Formula  Symmetry  Theory  Largest local spin moment inside an integration sphere [μ_B]
AuCeAsO  P4/nmm  DFT-r2SCAN  0.33